4H polytype of SiC (P6₃mc) with oxygen substituted for 6.25% of its silicon atoms (3.0×10²¹ dopants per cm³), periodic neutral impurity centers of C$_{1h}$ symmetry, pseudo-cubic site with a first shell of 4 C, pristine r2SCAN lattice vectors, non-SOC calculation by DFT (r2SCAN) (remark: not checked against measurements; the structure may be peculiar to so small a cell; another form is close in energy, and other methods may prefer it) → dopant-induced shift of the lowest CBM sublevel 0.018 eV, Bloch spectral weight of the lowest-lying level of the split CB edge 24 %, energy shift on doping of the second-lowest component of the split conduction band minimum 0.252 eV, CB-edge spectral weight in the 2nd-lowest split level 27 %, shift ΔE of the third-lowest CBM-derived level upon doping 0.371 eV, share of spectral weight in the third-lowest sublevel of the split CBM 12 %
Si (Fd-3m) with Ti on 3.12% of the Si sites (1.5×10²¹ cm⁻³), periodic array of neutral dopants, at the undoped r2SCAN lattice, no spin-orbit coupling by LAK on r²SCAN geometries (remark: not checked against measurements; the conduction band edge is ill-defined) → dopant-induced shift of the lowest CBM sublevel -0.245 eV, Bloch spectral weight of the lowest-lying level of the split CB edge 48 %, energy shift on doping of the second-lowest component of the split conduction band minimum 0.298 eV, CB-edge spectral weight in the 2nd-lowest split level 23 %, shift ΔE of the third-lowest CBM-derived level upon doping 0.672 eV, share of spectral weight in the third-lowest sublevel of the split CBM 17 %
hexagonal 2H-WS$_2$ (P63/mmc) with S sites 1% occupied by Cl (3.7×10²⁰ dopants/cm³), no SOC, bulk layered, periodic neutral dopants at the undoped r2SCAN+rVV10 lattice constants, m site by TASK on r²SCAN+rVV10 geometries (remark: not checked against measurements; another form is close in energy, and other methods may prefer it) → doping-induced shift of the lowest sublevel of the split conduction band edge (majority spin) -0.040 eV, lowest majority-spin CBM sublevel spectral weight 75 %, energy change from undoped to doped crystal for the second-lowest majority-spin sublevel of the conduction band minimum 0.026 eV, w$_2$ of the split conduction band minimum (majority spin) 10 %
Ga-substituted cubic ZnS (F-43m) ([Ga] = 1.6×10²¹ cm⁻³, 6.25% of Zn sites), neutral dopants in a periodic supercell, undoped r2SCAN lattice parameters, without SOC by HSE06 on r²SCAN geometries (remark: not checked against measurements; the conduction band edge is ill-defined) → doping-induced shift of the lowest sublevel of the split conduction band edge (majority spin) -0.867 eV, lowest majority-spin CBM sublevel spectral weight 53 %, energy change from undoped to doped crystal for the second-lowest majority-spin sublevel of the conduction band minimum 0.545 eV, w$_2$ of the split conduction band minimum (majority spin) 46 %
MgZnO$_2$ in space group Pmc2₁ with 3.12% Sn substitution on the Mg sublattice, 6.6×10²⁰ cm⁻³, ordered-alloy model without spin-orbit coupling, periodic arrangement of neutral dopant atoms, undoped bulk r2SCAN cell dimensions by LAK on r²SCAN geometries (remark: not checked against measurements; the conduction band edge is ill-defined) → dopant-induced shift of the lowest CBM sublevel -1.321 eV, Bloch spectral weight of the lowest-lying level of the split CB edge 21 %, energy shift on doping of the second-lowest component of the split conduction band minimum 0.275 eV, CB-edge spectral weight in the 2nd-lowest split level 77 %
crystalline ZnTe (F-43m) containing 6.25 Ga_Zn impurities per hundred Zn sites (1.1×10²¹ cm⁻³), neutral dopants in a periodic supercell, lattice constants fixed at the undoped r2SCAN+rVV10 values, without SOC by DFT (r2SCAN) (remark: not checked against measurements; its carriers are neither clearly free nor bound; the conduction band edge is ill-defined) → doping-induced shift of the lowest sublevel of the split conduction band edge (majority spin) -0.589 eV, lowest majority-spin CBM sublevel spectral weight 44 %, energy change from undoped to doped crystal for the second-lowest majority-spin sublevel of the conduction band minimum 0.197 eV, w$_2$ of the split conduction band minimum (majority spin) 53 %
2H-WSe$_2$:Te (P63/mmc, 6.25% Se-site substitution, [Te] = 2.0×10²¹ cm⁻³), bulk layered material, ordered neutral dopants, lattice constants fixed at pristine r2SCAN+rVV10 values, SOC neglected by TASK on r²SCAN+rVV10 geometries (remark: not checked against measurements) → dopant-induced shift of the lowest CBM sublevel -0.049 eV, Bloch spectral weight of the lowest-lying level of the split CB edge 83 %, energy shift on doping of the second-lowest component of the split conduction band minimum 0.028 eV, CB-edge spectral weight in the 2nd-lowest split level 14 %
S-doped Ge (Fd-3m, 6.8×10²⁰ cm⁻³, 1.56 at.% substitutional S), periodic neutral impurities, r2SCAN lattice of the undoped host, spin-orbit coupling neglected, conduction band minimum taken at the L point by HSE06 on r²SCAN geometries (remark: not checked against measurements; its carriers are neither clearly free nor bound; the conduction band edge is ill-defined) → dopant-induced shift of the lowest CBM sublevel -0.859 eV, Bloch spectral weight of the lowest-lying level of the split CB edge 12 %, energy shift on doping of the second-lowest component of the split conduction band minimum -0.056 eV, CB-edge spectral weight in the 2nd-lowest split level 80 %
crystalline InGaZnO$_4$ (R3m) at a substitutional Pb doping level of 3.1×10²¹/cm³ (Ga-site fraction 25%), periodically doped crystal, Ga and Zn segregated by layer, neutral dopants, cell held at the pristine r2SCAN size and shape, no spin-orbit interaction by DFT (r2SCAN) (remark: not checked against measurements; its carriers are neither clearly free nor bound; the conduction band edge is ill-defined) → dopant-induced shift of the lowest CBM sublevel -0.942 eV, Bloch spectral weight of the lowest-lying level of the split CB edge 77 %, energy shift on doping of the second-lowest component of the split conduction band minimum 1.501 eV, CB-edge spectral weight in the 2nd-lowest split level 21 %
Se-doped SiGe (F-43m, 3.7×10²⁰ cm⁻³, 1.56% of Si sites substituted), neutral dopants periodically arranged in the ordered alloy, cell fixed to the undoped r2SCAN one, site point group -43m, spin-orbit interaction omitted by DFT (r2SCAN) (remark: not checked against measurements; its carriers are neither clearly free nor bound; the conduction band edge is ill-defined) → dopant-induced shift of the lowest CBM sublevel -0.206 eV, Bloch spectral weight of the lowest-lying level of the split CB edge 37 %, energy shift on doping of the second-lowest component of the split conduction band minimum 0.033 eV, CB-edge spectral weight in the 2nd-lowest split level 41 %, shift ΔE of the third-lowest CBM-derived level upon doping 0.159 eV, share of spectral weight in the third-lowest sublevel of the split CBM 21 %
tellurium-doped diamond (Fd-3m, 3.12% of C sites substituted, 5.5×10²¹ cm⁻³), periodically repeated neutral impurity with 3m point symmetry, at the pure host's r2SCAN lattice constants, SOC not included by DFT (r2SCAN) (remark: not checked against measurements; another form is close in energy, and other methods may prefer it; its carriers are neither clearly free nor bound; the conduction band edge is ill-defined) → dopant-induced shift of the lowest CBM sublevel -0.838 eV, Bloch spectral weight of the lowest-lying level of the split CB edge 69 %, energy shift on doping of the second-lowest component of the split conduction band minimum 0.192 eV, CB-edge spectral weight in the 2nd-lowest split level 20 %
hexagonal 2H-WSe$_2$ (P63/mmc) with W sites 4.17% occupied by Ru (6.7×10²⁰ dopants/cm³), bulk, supercell with neutral dopants, fixed undoped r2SCAN+rVV10 lattice, Wyckoff site symmetry mm2, spin-orbit coupling omitted by r²SCAN on r²SCAN+rVV10 geometries (remark: not checked against measurements; another form is close in energy, and other methods may prefer it) → dopant-induced shift of the lowest CBM sublevel -0.260 eV, Bloch spectral weight of the lowest-lying level of the split CB edge 15 %, energy shift on doping of the second-lowest component of the split conduction band minimum -0.118 eV, CB-edge spectral weight in the 2nd-lowest split level 17 %, shift ΔE of the third-lowest CBM-derived level upon doping -0.007 eV, share of spectral weight in the third-lowest sublevel of the split CBM 36 %